First-principles data

Formula	Space group	System	experimental value	Functional	Remark	Result
Sn3Np	P4/mmm	-	Sn3Np (Pm-3m): band gap 0 eV (a metal, no gap)	HISS	-	calculated bandgap 0.0 eV
TlY2RbSe4	P-6m2	+1% biaxial strain in the (11-20) plane	-	GGA-PBEsol	doubtful	effective mass of electrons 0.66 m₀
GaFeMoC	P-3m1	-	-	rMGGAC	-	net magnetization 0.4 Bohr magnetons per atom
Zn4S2SeTe	C2	-	-	Stillinger-Weber (force field)	-	average volume per atom 23 Å³/atom
In2Ni4Au3	C2/m	+2% biaxial strain in the (001) plane	-	r²SCAN	-	calculated bandgap 0.0 eV
CoSr2B2O6	C2/m	+3% biaxial strain in the (001) plane	-	r²SCAN	-	maximum local spin moment 2.700 Bohr magnetons
Au5Ag4Bi	P3m1	on the lattice of Au5In4Bi	-	vdW-DF-C09	-	density of states within about 0.2 eV of the Fermi energy 0.402 states/eV per atom
AlNi8	I4/mmm	-	-	PBEsol+DMFT	-	largest persistent d-electron local moment in the paramagnet 0.221 Bohr magnetons; largest instantaneous d-shell magnetic moment 1.024 Bohr magnetons; quasiparticle mass enhancement 1.937
B6NP5	Pmm2	-	-	revM06	-	calculated minimum direct band gap 2.968 eV
Sn2CuLu	P4/nmm	-	-	HISS+SOC	doubtful	density of states within about 0.2 eV of the Fermi energy 0.308 states/eV per atom
C6H6Al2F2O4	P-1	-	-	rVV10	-	lowest optical phonon frequency at Γ (imaginary shown as negative) 62.16 1/cm
HgSnS2	P-3m1	-	-	PET-OMat-S (machine-learned potential)	doubtful: it relaxed to a cell whose proportions differ from the given one's by over 8%	lowest optical phonon frequency at Γ (imaginary shown as negative) 10.39 1/cm